Computed values

Compound & Space group & System & Method & Volume [Å³/atom] \\
\hline
tetragonal HfWS$_{5}$ & I4mm & at 3 GPa & WC & 32.0 \\
Zn2SSe & Cm & +0.5% biaxial strain in the (100) plane & Stillinger-Weber (force field) & 21.6 \\
Ga2AsSb & P3m1 & - & RPBE & 27.8 \\
hexagonal Zn$_{2}$PCl & P-6m2 & - & PBEsol & 19.7 \\
triclinic H$_{12}$CuPbN$_{2}$O$_{6}$ & P-1 & - & r2SCAN+D3(BJ) & 7.8 \\
PtCuGe2 & Pnnm & - & PBEsol & 16.0 \\
Hg2SSe & P-4m2 & - & PBEsol & 27.2 \\
Ti3V2CN4 & R3m & at 12 GPa & GFN1-xTB (tight binding) & 8.2 \\
tetragonal GeBiSbSe$_{4}$ & I-4m2 & - & PBE & 27.6 \\
HgZnS2 & P3m1 & - & PBE+D3(BJ) & 22.8 \\
double perovskite barium lutetium tantalate & - & - & PBE & 15.1 \\
orthorhombic Cs$_{2}$PbZnBr$_{6}$ & Pmm2 & at 2 GPa & PET-OMat-S (machine-learned potential) & 35.2 \\